{"compound": "MoWSn2S8", "space_group": "Pmm2, orthorhombic", "system": "+1.5% uniaxial strain along [100]", "method": "PBE+D3(BJ)", "maximum distance from Mo to its first-shell neighbors [angstrom]": 2.437, "mean transverse strain ε_trans [%]": -0.251}
{"compound": "CrMo2NbN4", "space_group": "P2/m, monoclinic", "system": "+2.25% uniaxial strain along [100]", "method": "PBEsol", "maximum distance from Mo to its first-shell neighbors [angstrom]": 2.213, "mean transverse strain ε_trans [%]": -0.550}
{"compound": "MoWNb2S8", "space_group": "Pmm2, orthorhombic", "system": "+2% biaxial strain in the (010) plane", "method": "r²SCAN+rVV10", "maximum distance from Mo to its first-shell neighbors [angstrom]": 2.455, "(010) out-of-plane strain [%]": -1.117}
{"compound": "ordered W0.25Mo0.75Se2", "space_group": "Pmm2, orthorhombic", "method": "rev-vdW-DF2", "maximum distance from Mo to its first-shell neighbors [angstrom]": 2.545}
{"compound": "CrBiMoSb3", "space_group": "Pm", "system": "+2.4% uniaxial strain along [100]", "method": "PBEsol", "maximum distance from Mo to its first-shell neighbors [angstrom]": 2.811, "mean transverse strain ε_trans [%]": -0.321}
{"compound": "ordered W0.25Mo0.75S2", "space_group": "Imm2, orthorhombic", "system": "-3% uniaxial strain along [001]", "method": "r²SCAN+D3(BJ)", "maximum distance from Mo to its first-shell neighbors [angstrom]": 2.403, "mean transverse strain ε_trans [%]": 0.600}
{"compound": "ordered W0.75Mo0.25Se2", "space_group": "Pmm2, orthorhombic", "system": "+2% biaxial strain in the (010) plane", "method": "PBE+D3(BJ)", "maximum distance from Mo to its first-shell neighbors [angstrom]": 2.546, "(010) out-of-plane strain [%]": -0.758}
{"compound": "ZrWMo2N4", "space_group": "P2/m", "system": "-1.5% uniaxial strain along [010]", "method": "r²SCAN", "maximum distance from Mo to its first-shell neighbors [angstrom]": 2.226, "mean transverse strain ε_trans [%]": 0.402}
{"compound": "Mo2W3HfN6", "space_group": "C2/m, monoclinic", "system": "at 4 GPa", "method": "PBE", "maximum distance from Mo to its first-shell neighbors [angstrom]": 2.265, "relative volume variation [%]": -1.148}
{"compound": "MoWGe2Si2", "space_group": "Amm2, orthorhombic", "system": "+1% biaxial strain in the (001) plane", "method": "PBE", "maximum distance from Mo to its first-shell neighbors [angstrom]": 2.735, "(001) out-of-plane strain [%]": -0.401}
{"compound": "TaNbMo2P4", "space_group": "Imm2", "system": "+1.6% biaxial strain in the (100) plane", "method": "PBE", "maximum distance from Mo to its first-shell neighbors [angstrom]": 2.499, "(100) out-of-plane strain [%]": -1.330}
{"compound": "MoW2TaSe8", "space_group": "Pmm2, orthorhombic", "system": "+1% biaxial strain in the (010) plane", "method": "PBE+D3(BJ)", "maximum distance from Mo to its first-shell neighbors [angstrom]": 2.549, "(010) out-of-plane strain [%]": -0.349}